We ran DD-RSH-CAM on InAlSb2 (P-4m2) and found that its computed largest energy gap near the Fermi level is 0.900 eV and its computed occupied-unoccupied gap is 0.900 eV.
We ran hybrid DFT (HSE06) on Cu4Bi4Hf2O8SeS3 (Amm2) and found that its computed energy band gap is 1.39 eV.
When CaCu4Zn2 (I4/mmm) is calculated with WC (remark: doubtful: it includes the strain energy of another functional's geometry), the enthalpy of formation is -0.13 eV per atom.
We ran DFT (r2SCAN) on Sn substituting for V in V3S4 (P63/m) (1 in 12) and found that its average DOS within approximately ±0.4 eV of the Fermi level is 0.485 states/eV per atom.
We ran DFT-PBEsol on the point defect Zr_Ca (site 2 of 2) in two-layer pseudowollastonite (CaSiO3) (C2/c) (site fraction 1/6) and found that its net spin magnetization integrated over the cell is 1.938 μ_B.
We ran hybrid DFT (HSE06) on a (010)-oriented surface of Cd3ZnS2Se2 (Amm2) (10.5 Å thick film) and found that its computed energy band gap is 2.04 eV.
When BaSrZn2 (R3m) is calculated with DFT (r2SCAN), the average DOS within approximately ±0.4 eV of the Fermi level is 0.948 states/eV per atom.
When B2 CoAl (Pm-3m) is calculated with MS-PBEl, the average DOS within approximately ±0.4 eV of the Fermi level is 0.458 states/eV per atom.
When a (010)-oriented surface of Y7Pd2S2 (Imm2) (14.9 Å thick film) is calculated with HISS (remark: doubtful: it includes the strain energy of another functional's geometry), the γ_surf is 1.43 J/m².
When Ti3WO8 (P2) is calculated with DFT-PBEsol, the net magnetic moment μ is 0.15 Bohr magnetons per atom.
We ran PBEsol+SOC on the (110) surface of RhCo (P4/mmm) (9.2 Å film) (remark: doubtful: it includes the strain energy of another functional's geometry) and found that its γ_surf is 2.68 J/m².
When a (001)-oriented surface of SrCo4Ge6 (I-42m) (8.5 Å thick film) is calculated with DFT-PBEsol, the γ_surf is 1.34 J/m².
We ran hybrid DFT (HSE06) on Y3C (Immm) and found that its average DOS within approximately ±0.2 eV of the Fermi level is 0.879 states/eV per atom and its mean Fermi velocity ⟨vF⟩ is 2.345 10⁵ m/s.
When Na4SiCN4 (C2/m) is calculated with DFT-PBEsol (remark: doubtful), the εs is 9.6.
When a (001)-oriented surface of Au8InSn2 (C2/m) (19.3 Å thick film) is calculated with DFT (r2SCAN) (remark: doubtful: the cells may differ in a second way, such as a distortion that only some of them made, so their differences needn't come from the stated change), the E_vac − EF is 4.57 eV.
We ran rVV10 on IrSnS4 (P2/m) and found that its incompressibility is 58 GPa.